Calculated properties

compound  system  functional  remark  result
reaction Ru(Me-amd)2(CO)2* → Ru(Me-amd)2(CO)* + CO* on Ru(10-15) precovered with 11.8 H per nm²  1.69 nm² cell, Me-amd: N,N'-dimethylacetamidinate  r2SCAN+rVV10//rev-vdW-DF2  the same calculation in rev-vdW-DF2 missed its lab check on clean surfaces' barriers; any barrier to entering the layer is left out; DFT didn't follow the whole path  saddle-point energy with respect to the gaseous reactant -4.52 eV
reaction CH3CH2I* → C2H5* + I* on Ir(111) precovered with 1.9 hfac per nm²  1.61 nm² cell, hfac: hexafluoroacetylacetonate  optB88-vdW//rev-vdW-DF2  the same calculation in rev-vdW-DF2 missed its lab check on clean surfaces' barriers; any barrier to entering the layer is left out; further bonds break past the saddle  saddle-point energy with respect to the gaseous reactant -0.98 eV
MoO2I2(ads) → MoOI2(ads) + O(ads) on Mo(110) at an I precoverage of 5.3 nm⁻²  1.12 nm² cell  r2SCAN+rVV10//rev-vdW-DF2  the same calculation in rev-vdW-DF2 missed its lab check on clean surfaces' barriers; the barrier may be too high, as the path starts above the reactants' lowest state; the layer rearranges into a higher form than its reference, and a lower one may exist  saddle-point energy with respect to the gaseous reactant -2.62 eV; change in apparent activation energy relative to the clean surface, both measured from the gas phase 3.93 eV
reaction Rh(EtCp)(chd)* → Rh(chd)* + (EtCp)* on Rh(111) precovered with 5.7 NH per nm²  1.57 nm² cell, chd: 1,3-cyclohexadiene  RPBE//rev-vdW-DF2  DFT didn't follow the whole path  saddle-point energy with respect to the gaseous reactant 3.08 eV